{"formula": "hydroxylated m-HfO2(-111) with 2.3 terminal and 2.3 bridging OH groups per nm²", "case": "band of the Mo-O stretch of O bonded to Mo (the higher in wavenumber of 2 such; one mode per cell) at the reacting site after the step O-H* + MoOCl4 → O-MoOCl3* + HCl, slab model with a cell area of 1.3 nm²", "xc": "r2SCAN+rVV10", "remark": "not checked against measurements; other bonds also changed, which the equation doesn't show; the product may have lower forms", "IR band intensity per simulation cell (electric field along the surface normal) [km/mol]": 82}
{"formula": "α-cristobalite SiO2(101) slab bearing 4.9 single silanols (≡Si-OH) per square nanometer of surface", "case": "band of the rock of CH3 bonded to C (mixed with the Hf-N stretch of N bonded to two C and Hf; symmetric N-C stretch of CH2 bonded to C and N; the 5th highest in wavenumber of 7 such; one mode per cell) at the reacting site after the step O-H* + Hf(NEt2)4 → O-Hf(NEt2)3* + HNEt2, slab model with a cell area of 1.6 nm²", "xc": "PBEsol", "remark": "not checked against measurements; the product may have lower forms", "IR band intensity per simulation cell (electric field along the surface normal) [km/mol]": 5.9}
{"formula": "β-Si3N4(0001) with NH2 and NH coverages of 6.0 and 6.0 nm⁻²", "case": "band of the antisymmetric Si-N stretch of NH bonded to two Si (one mode per cell) at the reacting site before the step N-H* + Hf(NMe2)4 → N-Hf(NMe2)3* + HNMe2, slab model with a cell area of 1.5 nm²", "xc": "rev-vdW-DF2", "remark": "not checked against measurements; less sure, as it couples to atoms that were held", "IR band intensity per simulation cell (electric field along the surface normal) [km/mol]": 3.2}
{"formula": "hydroxylated alpha-Al2O3 (0001) carrying 15.3 × 10¹⁴ bridging OH/cm²", "case": "band of the bend of OH bonded to two Al (the 3rd highest in wavenumber of 3 such; one mode per cell) at the reacting site after the step O-SiMe3* + Al2Me6 → O-Al2Me5* + SiMe4 (earlier: SiMe3(NMe2) binds at O-H and loses NMe2 as HNMe2), slab model with a cell area of 1.4 nm²", "xc": "PBEsol", "remark": "not checked against measurements; the product may have lower forms; less sure, as it couples to atoms that were held", "IR band intensity per simulation cell (electric field along the surface normal) [km/mol]": 13}
{"formula": "Ru(0001) with 0.25 ML of O in hcp hollows, (2×2)", "case": "band of the antisymmetric deformation of CH3 bonded to Si (mixed with the antisymmetric deformation of CH3 bonded to N; umbrella of CH3 bonded to N; 7 modes per cell) at the reacting site after the step SiMe3(NMe2) → SiMe3* + NMe2*, slab model with a cell area of 1.0 nm²", "xc": "r2SCAN+rVV10", "remark": "not checked against measurements; the product may have lower forms", "IR band intensity per simulation cell (electric field along the surface normal) [km/mol]": 6.2}
{"formula": "clean Si(111)-(2×2) adatom surface", "case": "band of the Si-Si stretch of SiH3 bonded to Si (mixed with the motion of the slab's own bonds; one mode per cell) at the reacting site after the step SiH4(g) → SiH3* + H* (at an adatom and the nearest rest atom (bare Si and bare Si)), slab model with a cell area of 1.5 nm²", "xc": "r2SCAN+rVV10", "remark": "not checked against measurements; the product may have lower forms", "IR band intensity per simulation cell (electric field along the surface normal) [km/mol]": 0.0}
{"formula": "a-InGaZnO4 terminated by OH at an areal density of 6.9 nm⁻²", "case": "band of the Ga-O stretch of O bonded to Ga and Si (one mode per cell) at the reacting site before the step O-H* + O-SiH2(NHtBu)* → (O)2SiH2* + tBuNH2 (earlier: SiH2(NHtBu)2 binds at O-H and loses NHtBu as tBuNH2), slab model with a cell area of 1.2 nm²", "xc": "PBEsol", "remark": "not checked against measurements; one small patch, and a learned potential made the glass", "IR band intensity per simulation cell (electric field along the surface normal) [km/mol]": 0.8}
{"formula": "clean Ir(111) surface", "case": "band of the symmetric C-H stretch of CH3 bonded to C (2 modes per cell) at the reacting site after the step ZnEt* → Zn* + Et* (earlier: ZnEt2 dissociates at its bond to Et), slab model with a cell area of 1.0 nm²", "xc": "rev-vdW-DF2", "remark": "not checked against measurements; the product may have lower forms", "IR band intensity per simulation cell (electric field along the surface normal) [km/mol]": 3.8}